First-principles data

Compound, System, Functional, Remark, Nb-C distance in the transition state (breaking bond) [Å], Magnitude of the transition state's imaginary frequency (rigid slab) [cm-1], Net Bader charge on the adsorbate in the transition state [e], Zero-point correction to the forward barrier [eV]
fragmentation of surface-bound Nb(CH3)3Cl2 into Nb(CH3)2Cl2 and CH3 adsorbates on Si-terminated NbSi2(10-12) after preadsorption of 9.8 × 10¹⁴ H atoms/cm², 1.53 nm² cell, rev-vdW-DF2, "the layer rearranges into a higher form than its reference, and a lower one may exist", 3.20, 168, -1.22, -0.03